Formula	Symmetry	Theory	Remark	Energy relative to the composition-weighted average of Sr2PbSnO6 and Ca2PbSnO6 in their P21/c forms [meV atom⁻¹]
Sn2Pb2Ca3SrO12	#1	optB86b-vdW	doubtful: it includes the strain energy of another functional's geometry	5.913
Sn2Pb2CaSr3O12	#1	optB86b-vdW	doubtful: it includes the strain energy of another functional's geometry	5.999